crystal & theory & D_calc [g/cc] & energy above the convex hull of competing phases [meV per atom] & crystal binding energy relative to isolated atoms [eV/atom] & DOS at E_F [per eV per atom] & lab value \\
\hline
alpha-WSi2 & r2SCAN & 9.91 & -99 & 6.08 & 0.06 & density 9.87 g/cm³ (tetragonal, theoretical density) \\